Task: estimate the HSE06 result for Cd5MgS6 (C222, No. 21).
Answer: density 4.304 g/cm³, mean distance to the nearest neighbour 2.510 Å, lattice constant a 5.852 Å, lattice constant b 17.56 Å, lattice constant c 5.849 Å and mean distance from the S site to its 4 nearest neighbours 2.534 Å

Q: What does r2SCAN+D3(BJ) give for HfS6SnTa (P3m1, No. 156)?
A: The density is 5.766 g/cm³, the mean distance to the nearest neighbour is 2.520 Å, the lattice constant a is 3.551 Å, the lattice constant c is 17.69 Å and the mean distance from the S site to its 3 nearest neighbours is 2.521 Å.

Q: What does r2SCAN give for C4Hf3Sn (Pm, No. 6)?
A: The density is 10.47 g/cm³, the mean distance to the nearest neighbour is 1.933 Å, the lattice constant a is 5.357 Å, the lattice constant b is 3.119 Å, the lattice constant c is 6.669 Å and the β of the conventional cell is 92.46 °.

Q: What does PBEsol give for UCuBi2 (P4/nmm) (remark: not the ground state)?
A: The density is 12.79 g/cm³, the mean distance to the nearest neighbour is 2.949 Å, the lattice constant a is 4.501 Å, the lattice constant c is 9.221 Å and the mean distance from the Bi site to its first shell of neighbours is 3.102 Å.

Task: estimate the r2SCAN result for AlAsInSb (P3m1, No. 156).
Answer: density 4.864 g/cm³, mean distance to the nearest neighbour 2.564 Å, lattice constant a 4.331 Å, lattice constant c 7.113 Å and mean distance from the Sb site to its 4 nearest neighbours 2.705 Å

Task: estimate the PBEsol result for Ag3CoNi2Pt6 (Pm, No. 6).
Answer: density 15.96 g/cm³, mean distance to the nearest neighbour 2.580 Å, lattice constant a 7.512 Å, lattice constant b 2.723 Å, lattice constant c 9.041 Å and β of the conventional cell 110.0 °

Task: estimate the r2SCAN+D3(BJ) result for S4Te2Zr3 (C2/m, No. 12).
Answer: density 4.571 g/cm³, mean distance to the nearest neighbour 2.610 Å, lattice constant a 14.96 Å, lattice constant b 3.745 Å, lattice constant c 8.918 Å and β of the conventional cell 107.1 °

Q: What does rev-vdW-DF2 give for As2B5In3N6 (Pmm2, No. 25)?
A: The density is 4.013 g/cm³, the mean distance to the nearest neighbour is 1.699 Å, the lattice constant a is 2.809 Å, the lattice constant b is 6.293 Å, the lattice constant c is 14.81 Å and the mean distance from the In site to its first shell of neighbours is 2.057 Å.

Task: estimate the r2SCAN result for F6LiPtRb (P-31c, No. 163).
Answer: density 4.498 g/cm³, mean distance to the nearest neighbour 2.050 Å, lattice constant a 5.246 Å and lattice constant c 12.44 Å

Task: estimate the r2SCAN result for C4Nb4Ta (I4/m, No. 87).
Answer: density 9.023 g/cm³, mean distance to the nearest neighbour 2.133 Å, lattice constant a 6.997 Å, lattice constant c 4.515 Å and mean distance from the Ta site to its 4 nearest neighbours 2.200 Å

Q: What does r2SCAN give for AuO3Y (R-3c, No. 167)?
A: The density is 8.566 g/cm³, the mean distance to the nearest neighbour is 2.156 Å, the lattice constant a is 5.891 Å, the lattice constant c is 12.92 Å and the mean distance from the Au site to its 6 nearest neighbours is 2.142 Å.

Q: What does r2SCAN give for Ba2Bi2S7 (Imma, No. 74)?
A: The density is 4.827 g/cm³, the mean distance to the nearest neighbour is 2.690 Å, the lattice constant a is 10.56 Å, the lattice constant b is 11.27 Å, the lattice constant c is 10.60 Å and the mean distance from the Ba site to its 8 nearest neighbours is 3.213 Å.

Q: What does r2SCAN give for Al2As7B3Ga2 (R3m, No. 160)?
A: The density is 4.721 g/cm³, the mean distance to the nearest neighbour is 2.231 Å, the lattice constant a is 3.745 Å, the lattice constant c is 65.17 Å and the mean distance from the As site to its first shell of neighbours is 2.302 Å.

Task: estimate the r2SCAN result for B7N2P5 (I-4m2, No. 119).
Answer: density 3.081 g/cm³, mean distance to the nearest neighbour 1.840 Å, lattice constant a 3.047 Å, lattice constant c 30.02 Å and mean distance from the B site to its 4 nearest neighbours 1.866 Å

Q: What does r2SCAN give for Ag12Al5Sn (P-62m, No. 189)?
A: The density is 8.368 g/cm³, the mean distance to the nearest neighbour is 2.753 Å and the mean distance from the Sn site to its 11 nearest neighbours is 2.880 Å.

Task: estimate the r2SCAN result for Ba2Ga3Pd (Fmmm, No. 69).
Answer: density 5.810 g/cm³, lattice constant a 8.976 Å, lattice constant b 10.01 Å and mean distance from the Ba site to its 12 nearest neighbours 3.573 Å

Task: estimate the r2SCAN result for Fe3RhTa4 (P4/mmm, No. 123).
Answer: density 13.89 g/cm³, mean distance to the nearest neighbour 2.670 Å, lattice constant a 4.374 Å, lattice constant c 6.214 Å and mean distance from the Rh site to its 8 nearest neighbours 2.708 Å

Q: What does r2SCAN give for ordered Hf0.75Zr0.25Ru (C2/m, No. 12)?
A: The density is 12.62 g/cm³, the mean distance to the nearest neighbour is 2.795 Å, the lattice constant a is 9.157 Å, the lattice constant b is 6.471 Å, the lattice constant c is 10.24 Å and the β of the conventional cell is 116.6 °.

Task: estimate the r2SCAN+D3(BJ) result for SeTeW (Cm, No. 8).
Answer: density 9.161 g/cm³ and mean distance to the nearest neighbour 2.615 Å

Q: What does r2SCAN+rVV10 give for NiSe2 (Pbca, No. 61)?
A: The density is 7.050 g/cm³, the mean distance to the nearest neighbour is 2.438 Å, the lattice constant a is 5.867 Å, the lattice constant b is 5.903 Å, the lattice constant c is 5.893 Å and the shortest distance from Ni to another atom is 2.438 Å.
Experimentally, NiSe2 (pyrite, Pa-3) has a density of 6.792 g/cm³ (powder, X-ray).

Q: What does r2SCAN give for B3AlSb4 (Amm2)?
A: The density is 5.393 g/cm³, the mean distance to the nearest neighbour is 2.341 Å, the lattice constant a is 3.871 Å, the lattice constant b is 7.827 Å, the lattice constant c is 11.11 Å and the mean distance from the B site to its 4 nearest neighbours is 2.348 Å.

Task: estimate the r2SCAN result for CGeSn (I-4m2, No. 119).
Answer: density 6.023 g/cm³, mean distance to the nearest neighbour 2.231 Å, lattice constant a 3.317 Å, lattice constant c 20.38 Å and mean distance from the Sn site to its 2 nearest neighbours 2.164 Å

Q: What does r2SCAN give for Al3InPSb3 (R3m, No. 160)?
A: The density is 4.309 g/cm³, the mean distance to the nearest neighbour is 2.580 Å, the lattice constant a is 4.325 Å, the lattice constant c is 42.24 Å and the mean distance from the In site to its 4 nearest neighbours is 2.674 Å.

Q: What does r2SCAN+rVV10 give for PtTe2 (P21/c, No. 14)?
A: The density is 10.00 g/cm³, the mean distance to the nearest neighbour is 2.662 Å, the lattice constant a is 4.060 Å, the lattice constant b is 6.355 Å, the lattice constant c is 6.485 Å and the β of the conventional cell is 116.6 °.
Measurements on PtTe2 (CdI2 type, P-3m1) find a density of 9.8 g/cm³ (single crystal, slightly Pt-deficient, trace S, hydrostatic weighing).